DFT results

Compound, Space group, Theory, Remark, top zone-centre optical mode [1/cm]
HfOHI, No. 166, rVV10, doubtful: two programs disagree under rVV10; without LO-TO splitting, 1212